La2Rh4GaSn3 [P-4m2], neutral Ga-on-La antisite, 30-atom cell by r2SCAN => DOS near EF (about ±0.4 eV) 0.542 states/eV per atom
Y3NiSn5 [P-62m] by HSE06 (remark: doubtful: it includes the strain energy of another functional's geometry) => E_f -0.6 eV per atom
ScNi2Si [P63/mmc], neutral nickel-on-silicon antisite defect (NiSi), 32-atom cell by r²SCAN+rVV10 => DOS near EF (about ±0.4 eV) 0.554 states/eV per atom
Ta2Nb5, thin (0001)-oriented layer, about 13 Å thick ({111} on the underlying cubic axes), with Mo for the outermost Ta by PBEsol => DOS near EF (about ±0.2 eV) 1.168 states/eV per atom